We ran DFT (PBEsol) on Cu4MgO5 (space group R-3m) (remark: doubtful) and found that its energy of formation is -0.95 eV per atom.